formula  symmetry  case  functional  remark  ⁸⁹Y isotropic hyperfine coupling constant [MHz]  anisotropic ⁸⁹Y hyperfine parameter b (A∥ = a + 2b) [MHz]
cubic Y2O3  Ia-3  vacancy of Y, charge +2, spin 3/2, on the Y site with 6 O at a mean 2.28 Å, about C2 symmetry, nucleus: Y with 6 O at 2.22 to 2.32 Å, 2.29 Å from the atom with the most spin, mean of 2 alike  DD-PBE0 on HSE06 geometries  the state is in doubt; the ground state is unsure; the isotropic part lacks core polarization  2.20  0.09